DFT results

According to mBEEF, ZrNbGa in I4/mmm has a DOS near EF (about ±0.2 eV) of 0.822 states/eV per atom.

At the DFT-LDA level, Al5SiS4 in I4/m (external pressure of 12 GPa) shows a DOS near EF (about ±0.2 eV) of 0.255 states/eV per atom.